{"formula": "InCdEu6", "sg": "P-6m2, no. 187", "xc": "r2SCAN", "net magnetic moment μ [μB/atom]": 5.73}